According to RPBE on r2SCAN geometries, Ti at the Ru position (Ti_Ru) in ruthenium silicide RuSi [Pm-3m, cubic] has an atomic magnetic moment of titanium of 0 μ_B.